silver gallium ditelluride (space group I$\bar{4}$2d), (110)-oriented surface, 11.1 Å thick film | r2SCAN+D3(BJ) | ionization energy: 5.43 eV
PbTiBr$_6$ (space group R3), 2D form, layer count 4 | PBEsol (remark: doubtful) | ionization energy: 6.87 eV
indium(III) antimonide, thin film exposing the (110) face, approximately 11 Å thick | r²SCAN | ionization energy: 4.71 eV
rock-salt silver(I) chloride (space group Fm$\bar{3}$m), (001)-oriented surface, 8.2 Å thick film | HSE06@PBE | ionization energy: 6.61 eV; vs experiment: AgCl (Fm-3m): ionisation energy 6 eV (photoemission threshold)
ordered WS$_{1.5}$Se$_{0.5}$ (space group Pmn2$_1$), 2D form, layer count 3 | PBE+D3(BJ) (remark: doubtful) | ionization energy: 5.51 eV
In2GaAs3, (11-20) film, about 11 Å thick ({110} on the underlying cubic axes), with P for the outermost As | HSE06@PBE | ionization energy: 5.36 eV
GaSBr (space group Pmmn), sheet, 2 layers | PBE+D3(BJ) | ionization energy: 6.37 eV
hafnium chloronitride, 2D form | LDA | ionization energy: 6.96 eV
CrGaS$_2$Br$_2$ (space group Pmm2), 2D form, 1-layer slab | rev-vdW-DF2 | ionization energy: 6.01 eV
ordered GeS$_{0.25}$Se$_{0.75}$ (space group Pmc2$_1$), 2D form, layer count 2 | LDA (remark: doubtful) | ionization energy: 4.90 eV
SiGe$_5$ (space group I$\bar{4}$m2), (100)-oriented surface, film thickness: 4.0 Å, termination: H | HSE06@PBE | ionization energy: 5.28 eV
lambda-lanthanum orthoborate, (010)-oriented surface, 5.1 Å thick film | PBE+D3 | ionization energy: 6.07 eV
MgZn$_2$S$_3$ (space group Cm), (010)-oriented surface, 5.7 Å thick film | SCAN | ionization energy: 6.01 eV
Y2O3 (space group R-3c), (0001) surface, 10.1 Å film | PBE | ionization energy: 3.52 eV
ZnSiO3 (space group C2/m), (100) surface, 11.8 Å film | HSE06@PBE | ionization energy: 7.74 eV
Cd2HgS2Se (space group P3m1), (11-20) surface, 8.5 Å film | PBE | ionization energy: 5.78 eV